Computed values

crystal; space group; system; method; N(E) within ~0.2 eV of EF [states/eV per atom]
TaOS; Cmmm, No. 65; at a pressure of 8 GPa; r2SCAN; 0.427